orthorhombic MgNb2RuSe6 [No. 31] by r2SCAN+rVV10 (remark: the magnetic order is undecided) -> net spin moment 0.01 μ_B/atom